Computed values

phonons alone in PBEsol, at 300 K predicts that Ni4Ga3Ge [R3] has a mean free path of electrons at 300 K of 14.4 nm.